Simulation summary

| compound | case | theory | remark | result |
|---|---|---|---|---|
| bare Cu(111) substrate | ordered monolayer of the alkyne C10H18 (R-C≡CH → RCC* + ½ H2, R = octyl), 4.55 molecules per square nanometre, with 1 in the computational cell | rev-vdW-DF2 | not checked against measurements | ΔE_rxn per molecule (vs uncoated surface + gas, negative if favourable) -1.27 eV; ΔE_rxn per unit area (vs uncoated surface + gas, negative if exothermic) -5.8 eV/nm²; Φ_bare 5.07 eV |
| hexagonal GaN | complex of hydrogen in an interstitial position and a missing gallium atom (H_i–v_Ga), μ_tot(q = 0) = 2 μB, μ_tot(q = -1) = 1 μB | DD-r2SCAN | the spin is unsure; such barriers missed their lab check, and real ones can be far lower | Eb (Marcus), electron capture, q = 0 0.91 eV |
| gas-phase ion-pair process e + GeH2Br → GeH2⁺ + Br⁻ + e with the cation as an ion–neutral complex | - | PBE0-D3(BJ)//ωB97X-D3(BJ) | not checked against measurements | thermodynamic energy threshold E_thr at 0 K 8.14 eV |
| AlN (wurtzite), Sc content 25% of cation sites | (0001) thin film, in-plane biaxial strain 0%, one Al36Sc12N48 quasirandom supercell, homogeneous ferroelectric switching along the path through the planar h-BN-like configuration | DFT-LDA | - | ferroelectric polarization Ps along c, half of the total reversal 2P_s 116.6 μC/cm2 |